First-principles data

crystal; space group; method; result
Hg2Ga2O5; #160; DFT-PBEsol; "C44 16.19 GPa; ν_VRH 0.427; aggregate compressional wave velocity V_P 4.361 km s⁻¹; polycrystalline shear wave velocity 1.557 km s⁻¹; Debye temperature Θ_D from the average sound velocity 225.2 K"
WNi3; #166; DFT-PBEsol; net spin moment 0.40 μB per atom